Calculated properties

Crystal, System, Functional, Remark, "Deviation of the cation interplanar spacing d_7,8 from its bulk value (planes indexed from the higher-vacuum-level surface) [%]"
vacuum-separated Hf₀.₅Zr₀.₅O₂ (011) slab containing 8 cation layers and constructed from the monoclinic structure (space group P21/c), "Hf and Zr planes interleaved one by one, +1.5% applied biaxial strain, both faces bare", r2SCAN+rVV10, this method missed its lab check, -20.3